DFT results

hybrid DFT (HSE06) predicts that orthorhombic Mg2InSbN4 in Pmn21 has a calculated E_g^dir of 2.24 eV.
r²SCANh predicts that monoclinic Hg8Zn7NiO16 in C2/m (remark: the magnetic order is undecided) has a largest atomic magnetic moment of 1.69 μB, a spontaneous magnetization of 0.05 T and an energetic preference for ferromagnetism over the lowest-lying alternative ordering of 0.0 meV per magnetic atom.
r²SCAN+rVV10 predicts that the (103) surface of defect chalcopyrite HgGa2Te4 in I-4 has a surface formation energy of 0.48 J/m^2.
r²SCANh predicts that triclinic Ba16WTe7O40 in P-1 has a formation energy of -2.33 eV/atom.
r²SCAN+rVV10 gives rhombohedral GdAg3Te3 in R-3 a total magnetic moment per atom of 0.00 μB/atom.
RPBE predicts that the (131) surface of MnCoB3 in Cmcm has a ΔE_H (RPBE) of -0.289 eV, a CO adsorption energy (RPBE) of -1.33 eV and a ΔE(*H) − ΔE(*CO) (GGA-RPBE) of 1.04 eV.
r²SCAN+U gives Ba6Mn5O16 in Cmce a crystallographic density D_x of 5.96 g cm⁻³ and a formation energy with respect to competing phases of -4 meV/atom.
DFT (r2SCAN) gives orthorhombic Cu3AsTe4 in Pmn21 a bulk elastic modulus of 56 GPa.
revTPSS gives monoclinic Zr5Co2 in C2/c an average volume per atom of 19.3 Å³/atom.
DFT (r2SCAN) gives beta-SrCN2 a crystallographic density D_x of 3.08 g cm⁻³, a formation energy with respect to competing phases of -415 meV/atom and a cohesive energy of the solid of 5.73 eV/atom.
DFT (r2SCAN) predicts that tetragonal BiF4 in I41/amd has a crystallographic density D_x of 6.64 g cm⁻³, a formation energy with respect to competing phases of 64 meV/atom, a cohesive energy of the solid of 3.31 eV/atom and a density of states at the Fermi level of 0.12 per eV per atom.
DFT (LDA) gives a (10-14)-oriented surface of rhombohedral ZrTaC2 in R-3m a work function of 3.82 eV.
r²SCAN+rVV10 predicts that tetragonal ordered Sn0.75Ge0.25 in P-4m2 has a formation energy of 0.04 eV/atom.
r²SCANh gives monoclinic CaAg16Cd7Si8S32 in Cm an average volume per atom of 22.4 Å³/atom.
RPBE predicts that cubic BaPdSi in P213 has a ΔE_H (RPBE) of -0.38 eV, a ΔE_S (RPBE) of -2.232 eV and a ΔE_H* − ΔE_S* (RPBE) of 1.85 eV.
r²SCAN+rVV10 predicts that orthorhombic Y5AsSe4 in Immm has a calculated band gap E_g of 0.00 eV.
DFT (r2SCAN) gives a (111)-oriented surface of tetragonal CaNi2SiP in P4/nmm (spin-unpolarized) a surface formation energy of 1.39 J/m^2.
DFT (r2SCAN) gives orthorhombic Ba4AgAuO6 in Cmcm a crystallographic density D_x of 7.16 g cm⁻³, a formation energy with respect to competing phases of -18 meV/atom and a cohesive energy of the solid of 4.70 eV/atom.
DFT (r2SCAN) predicts that a (112)-oriented surface of tetragonal HfTiAs in I4/mmm has a work function of 3.84 eV.
r²SCAN+rVV10 gives LaNi4Bi12 in Im-3 a calculated band gap E_g of 0.00 eV.
DFT (r2SCAN) predicts that the (110) surface of Ru16SnSi15 in Fm-3m has a surface formation energy of 1.55 J/m^2.
r²SCAN+D4 predicts that monoclinic GeSi2As3 in Cm has a crystallographic density D_x of 4.18 g cm⁻³ and a formation energy with respect to competing phases of 18 meV/atom.
DFT (r2SCAN) gives Hf3PN in Cmcm a shear modulus G of 120 GPa and an elastic modulus of 298 GPa.
DFT (r2SCAN) gives Ba2YAgO4 in P4/mmm a total magnetic moment per atom of 0.00 μB/atom.